Simulation summary

r2SCAN+rVV10 with HSE06 band edges gives the Ba4Ta2O9(0001) (P63/m)/Cu2O(111) (Pn-3m) interface a valence band offset E_v(Ba4Ta2O9) − E_v(Cu2O) of -1.74 eV and a conduction band offset E_c(Ba4Ta2O9) − E_c(Cu2O) of 1.91 eV.
r2SCAN+rVV10 with HSE06 band edges gives I4/mmm Ca4Bi2O(001) on Fd-3m Ge(111) a valence band offset E_v(Ca4Bi2O) − E_v(Ge) of -0.48 eV and a conduction band offset E_c(Ca4Bi2O) − E_c(Ge) of -0.22 eV.